We ran rev-vdW-DF2 on solid C15H30N3O6Sb (SMILES CCN(CC)C(=O)[O][Sb]([O]C(=O)N(CC)CC)[O]C(=O)N(CC)CC) (molecular crystal, space group R-3, Z = 2 in the primitive cell) and found that its mean r(Sb–O) is 2.097 Å, its shortest non-bonded Sb...H distance between molecules is 3.03 Å, its shortest non-bonded Sb...C distance between molecules is 3.85 Å and its shortest non-bonded O...H distance between molecules is 2.42 Å.